compound; symmetry; functional; result
C6H7NO3S; Pca21; r2SCAN+rVV10; electron effective mass 4.70 m_e
FePt3; Pmmn, #59; r²SCAN; "resistivity times mean free path along worst axis 13.5 ×10⁻¹⁶ Ω m²; spin polarisation of current 53 %"
Zr2TiPt4Sb4; I-42m; r²SCAN; "computed least direct gap 1.31 eV; computed band gap with spin-orbit coupling 0.88 eV"
MnPd6Cu2; C2/m; r²SCAN; "states at the Fermi level per eV per atom of its element (Mn 3d) 0.12; states at the Fermi level per eV per atom of its element (Pd 4d) 0.66; states at the Fermi level per eV per atom of its element (Cu 3d) 0.21"